DFT results

Calculations on a surface Ge atom (bonded to 3 Ge, and to S of the adsorbate; 0.7 Å below the adsorbate-free surface's top heavy atom) beside intact adsorbed MeSH on bare (100)-oriented germanium surface with asymmetric dimers in a primitive (2×2) pattern (coverage = 0.78/nm2) with r2SCAN+rVV10 yield a lower end of the Ge–Ge bond-length range of 2.47 Å, a longest Ge-Ge bond distance of 2.56 Å and an interatomic distance of the Ge-S bond (substrate to adsorbate) of 2.45 Å.